At the r2SCAN+D3(BJ) level, gamma-InSe (No. 160) (+1.2% isotropic strain within the (10-10) plane) shows a strain energy E_s of 1.292 meV per atom and an average in-plane stress (σ_xx + σ_yy)/2 (tensile > 0) of 0.601 GPa.
At the PET-OMat-S (machine-learned potential) level, Co₃Ni₇ (No. 38) (+1% [100] uniaxial strain) shows a strain energy E_s of 0.536 meV per atom and a tension-positive uniaxial stress of 1.604 GPa.
At the DFT-LDA level, ZrHfSe2Te2 (P2/m) (+3% uniaxial strain along [100], other dimensions held) shows a strain energy E_s of 2.850 meV per atom and a tension-positive uniaxial stress of 0.982 GPa.
At the PET-OMat-S (machine-learned potential) level, Hf₂Ni₂Au (No. 127) (-2% isotropic strain within the (100) plane) shows a strain energy E_s of 9.654 meV per atom and an average in-plane stress (σ_xx + σ_yy)/2 (tensile > 0) of -4.812 GPa.
According to GGA-PBEsol, ilmenite-type ZnTiO3 (R-3) (-1% uniaxial strain along [0001]) has a strain energy E_s of 0.775 meV per atom and a tension-positive uniaxial stress of -2.076 GPa.
At the EAM (force field) level, Ni₃Au₄ (No. 139) (-1.2% [100] uniaxial strain) shows a strain energy E_s of 0.382 meV per atom and a tension-positive uniaxial stress of -0.741 GPa.
At the r²SCAN level, Li₂Au₂SeS (No. 12) ((010)-plane biaxial strain: +1%, cell clamped out of plane) shows a strain energy E_s of 0.804 meV per atom and an average in-plane stress (σ_xx + σ_yy)/2 (tensile > 0) of 0.626 GPa.
At the PET-MAD-S 1.6 (machine-learned potential) level, Zr₃Ge₄ (No. 63) (-1% isotropic strain within the (100) plane) shows a strain energy E_s of 2.620 meV per atom and an average in-plane stress (σ_xx + σ_yy)/2 (tensile > 0) of -2.216 GPa.
At the SevenNet-0+D3(BJ) (machine-learned potential) level, LuScCu2O2Se2 (P4mm) (-4.5% uniaxial strain along [110]) shows a strain energy E_s of 13.57 meV per atom and a tension-positive uniaxial stress of -6.688 GPa.
At the r²SCAN level, TiIr (No. 123) (-2.4% axial strain along [001] at fixed cross-section) (remark: doubtful) shows a strain energy E_s of 10.24 meV per atom.
According to PET-OMAD-S (machine-learned potential), Hf₃SiC (No. 63) (-1.6% isotropic strain within the (001) plane) has a strain energy E_s of 7.415 meV per atom and an average in-plane stress (σ_xx + σ_yy)/2 (tensile > 0) of -4.719 GPa.
According to GGA-PBEsol, Pb5S2SeTe2 (I4mm) (+2.4% biaxial strain in the (110) plane) has a strain energy E_s of 9.882 meV per atom and an average in-plane stress (σ_xx + σ_yy)/2 (tensile > 0) of 2.092 GPa.